First-principles data

When tetrakis(dimethylamido)hafnium adsorbed on a full inhibitor layer of dichlorodimethylsilane (bound by SiMe2Cl2 + H* → SiC2H6Cl* + HCl; 2.6 per nm²), less one molecule per cell, on amorphous Si3N4 with 4.3 NH2 and 4.3 NH per nm² (1.16 nm² cell) is calculated with r2SCAN+rVV10 (remark: not checked against measurements; one patch of a glass that a learned potential made; the slab has a lower form), the molecular adsorption energy (negative if bound) is -0.89 eV.
When a nitrogen interstitial in hexagonal GaN (charge 0, spin 1/2, about Cs symmetry, nucleus: N with 1 N at 1.34 Å and 2 Ga at 1.88 to 1.90 Å, part of the defect and with the most spin) is calculated with DD-PBE0 on HSE06 geometries, the ¹⁴N Fermi contact hyperfine constant is 23.0 MHz, the nitrogen-14 anisotropic hyperfine parameter (A∥ − a)/2 is 31.6 MHz, the ¹⁴N nuclear quadrupole coupling constant is -3.02 MHz and the net spin within the atom's Voronoi cell is 0.608 electrons.
We ran RPBE on a vacancy of Ir in fcc Ir in Fm-3m (remark: the same calculation in PBEsol missed its lab check) and found that its trace of the relaxation volume tensor is -5.4 Å3, its rate of change of formation energy with (111) in-plane biaxial tensile strain is 166 meV/% and its strain coefficient of the formation energy for uniaxial stress along [100], tension positive is 49 meV/%.
When the gas-phase dissociative electron attachment e⁻ + BCl(NMe3) → B(NMe3) + Cl⁻ is calculated with B2GP-PLYP-D3(BJ)//ωB97X-D3(BJ) (remark: not checked against measurements), the thermochemical threshold at 0 K is 1.27 eV.
When the aqueous cleavage of the Si-H bond of Si(OSiH3)(SiH3)(OH)-H (a cluster model of silicon with oxygen) by HF (3 further explicit waters, etchant at 1 mol/L, associative path) is calculated with ωB97M-V/C-PCM//B3LYP-D4 (remark: this method missed its lab check; the change with temperature is unreliable), the log10 k (Eyring, per bond, k in s⁻¹, 80 °C, 1 M etchant) is 0.1.
We ran scalar-relativistic r2SCAN on an isolated pair of neutral Be and C atoms (lowest electronic state found, the interaction energy over the bare nuclei's repulsion) (remark: not checked against measurements) and found that its screening function at r = 1.2 Å is 0.00323, its screening function at r = 1.3 Å is -0.00339 and its screening function at r = 1.4 Å is -0.00797.
We ran r2SCAN meta-GGA on a free-standing 0.84 nm thick (110) film of RuAl in Pm-3m (4 atomic layers) (remark: magnetic here, unlike the bulk, perhaps spuriously) and found that its relaxed interlayer distance between layers 1 and 2 from the top is 2.097 Å, its relaxed interlayer distance between layers 2 and 3 from the top is 2.092 Å and its relaxed interlayer distance between layers 3 and 4 from the top is 2.097 Å.
When the Si-N cleavage reaction in silicon nitride wet etching by aqueous OH⁻ (model cluster Si(OH)₃-NH₂) (1 further explicit water, etchant at 1 mol/L, associative path) is calculated with PBE0-D3(BJ)/SMD//B3LYP-D4 (remark: this method missed its lab check; with so few waters the separated reactants lie too high, so the etchant seems too reactive), the Gibbs free energy of the product complex relative to the separated reactants at 25 °C is -65.7 kJ mol⁻¹.
When Al- and Ta-codoped o-Hf₀.₅Zr₀.₅O₂ (Pca2₁), Al at 3.12% and Ta at 3.12% of the cation sublattice (stress-free, one quasi-random Hf15Zr15AlTaO64 cell, uniform polarization reversal through the tetragonal structure) is calculated with HSE06 on r2SCAN+rVV10 geometries (remark: not checked against measurements), the switching barrier E_b is 42.8 meV per formula unit.
We ran PBEsol on HSE06 geometries on a substitutional boron impurity complexed with a substitutional indium impurity in diamond cubic Si in Fd3̄m, No. 227 (charge -1, spin 1/2, about C3v symmetry, nucleus: Si with 4 Si at 2.35 to 2.36 Å, 6.25 Å from the atom with the most spin, mean of 3 alike) and found that its net spin within the atom's Voronoi cell is 0.018 electrons.
When gaseous SiMe3(OEt) (name: ethoxytrimethylsilane) is calculated with ωB97X-D3(BJ), the min. Si-C distance (centre to ligand) is 1.861 Å, the center-to-ligand d_max(Si–C) is 1.871 Å, the d(Si–O) is 1.658 Å, the smallest angle subtended at silicon by two bonded carbon atoms is 109 degrees, the maximum C-Si-C angle is 111 degrees and the smallest C–Si–O bond angle is 105 degrees.
We ran r2SCAN+rVV10 on a free-standing (011) film of 8 cation layers cut from polar orthorhombic (Pca21) ZrO2 (polar axis c, with 1 × (NH2⁻ added on the positive face and H⁺ added on the negative face) per 38 Å² cell) (remark: not checked against measurements) and found that its mean bond length ⟨d⟩ between NH₂ and its 1 cation neighbour on the face with positive bound charge is 2.05 Å, its ⟨q_Bader⟩ for NH₂ coordinated by 1 cation on the positive polar face is -0.59 e, its mean bond distance from O to its 2 nearest-neighbor cations at the surface the polarization points toward is 1.99 Å, its mean Bader charge of 2-coordinate oxygen at the positively polarised face is -1.26 e, its mean bond distance from O to its 3 nearest-neighbor cations at the surface the polarization points toward is 2.11 Å and its mean Bader charge of 3-coordinate oxygen at the positively polarised face is -1.30 e.
When the reaction I2* → 2 I* on Si-terminated CoSi₂(111) is calculated with harmonic transition-state theory on r2SCAN+rVV10//rev-vdW-DF2 (remark: the same calculation in rev-vdW-DF2 missed its lab check on barriers; the path may rise further; only an estimate, as no saddle converged), the log10 of the forward rate coefficient in s⁻¹ at 200 °C is 12.1, the log10 of the forward rate coefficient in s⁻¹ at 300 °C is 12.2, the log10 of the forward rate coefficient in s⁻¹ at 400 °C is 12.2, the log₁₀(k_−1/s⁻¹), reverse step, per site with θ = 1 for each reacting adsorbate, T = 300 °C is -5.3 and the log10 of the reactive sticking probability at 300 °C is 0.0.
We ran r2SCAN on r2SCAN+rVV10 geometries on an isolated slab with 5 metal-atom layers built from bulk P21/c Hf₀.₅Zr₀.₅O₂ in the (1̄11) orientation (Hf and Zr in alternate planes, with 2 H2O taken up on each face per 44 Å² cell) (remark: not checked against measurements; sensitive to the arrangement of H) and found that its absolute vacuum-level difference between the two surfaces is 0.05 eV.
When C2 adsorbed on Ru(0001) already carrying 7.9 CO adsorbates per square nanometre (1.02 nm² cell) is calculated with r2SCAN+rVV10//rev-vdW-DF2 (remark: the same calculation in rev-vdW-DF2 missed its lab check on clean surfaces), the reaction energy of formation from gaseous CH₄ and gaseous H₂ is 3.73 eV and the ΔE_ads relative to the clean surface (positive = weaker adsorption) is 0.60 eV.
When the reaction O-H* + Ta(NtBu)(NMe2)3 → O-Ta(NHtBu)(NMe2)3* (Ta(NtBu)(NMe2)3 = (tert-butylimido)tris(dimethylamido)tantalum) on OH-terminated amorphous SiO₂ (4.1 OH nm⁻²) (1.45 nm² cell) is calculated with ωB97M-V//r2SCAN+rVV10 (remark: not checked against measurements; one patch of a glass that a learned potential made; the reference surface relaxed to a lower form; the slab has a lower form), the energy change of reaction from isolated reactants to adsorbed products is -2.54 eV.
When the reaction GeCl2(g) + H* → GeHCl2* (insertion in a surface bond) at a surface Ge atom on H-covered Ge(110) (1.36 nm² cell) is calculated with r2SCAN+rVV10, the new Ge-Ge bond length in the product is 2.45 Å and the Ge–H distance for the bond formed in the reaction, in the product is 1.53 Å.
We ran r2SCAN meta-GGA on an O atom (bonded to 1 In and 2 Ga; 2.63 Å from the defect) at interstitial H (charge -1; as H on metal; nearest metals Ga at 1.6 Å, In at 2.5 Å, In at 2.7 Å, Ga at 3.2 Å and Ga at 3.3 Å) in amorphous In-Ga-Zn oxide (In:Ga:Zn = 3:2:1) (remark: not checked against measurements; a learned potential made the glass; usually not the lowest form at this charge; includes a lasting rearrangement of the glass; without the cell's charged background, about 0.2 eV higher per unit of positive charge; with the core hole its sign may differ) and found that its initial-state O 1s core-level shift (CLS) from the mean O binding energy in the defect-free film is -0.17 eV and its initial-state oxygen 1s core-electron binding energy minus that of the same atom without the defect is -0.03 eV.
When an isolated Mg⁰–Zn⁰ atom pair (lowest electronic state found, head-on collision, by centre-of-mass energy) is calculated with scalar-relativistic CCSD(T) (remark: not checked against measurements), the apsis of the collision at 1000 eV is 0.446 Å and the apsis of the collision at 3000 eV is 0.2946 Å.
When Si substituting for one Al atom at a depth of 5.4 Å in Al-terminated Al₃Ti(110) is calculated with rev-vdW-DF2 (remark: this method missed its lab check on pure metals), the Si-for-Al substitution energy vs. solid silicon and aluminum is -0.20 eV.
We ran CCSD(T)//ωB97X-D3(BJ) on the O⁻ + Ta(NH₂)⁺ ion-pair channel of gas-phase TaO(NH₂) under electron impact (remark: not checked against measurements; a ground state's spin is unsure) and found that its thermochemical threshold at 0 K is 13.74 eV.
We ran r2SCAN meta-GGA on Si-terminated MnP-type NiSi(001) with one adsorbed H atom per cell (cut with its top layer 0.59 Å above the next (Ni) layer, 103 Å² surface cell) (remark: not checked against measurements; the bare face reconstructs in this cell) and found that its fraction of reflected electrons with conserved in-plane wavevector is 0.66 and its interband share of electron reflection is 0.34.
We ran PBE0-D3(BJ)//ωB97X-D3(BJ) on the gas-phase ion-pair formation e⁻ + Ga(NMe3) → Ga⁻ + NMe3⁺ + e⁻ (remark: not checked against measurements; an atom's spin-orbit lowering may be too small) and found that its thermochemical threshold at 0 K is 7.78 eV.
When tetrakis(dimethylamido)molybdenum adsorbed on a full inhibitor layer of aniline (bound by aniline → C6H6N* + ½ H2; 2.6 per nm²) on clean molybdenum (110) surface (1.54 nm² cell) is calculated with optB88-vdW//r2SCAN+rVV10 (remark: not checked against measurements), the molecular adsorption energy (negative if bound) is -0.90 eV.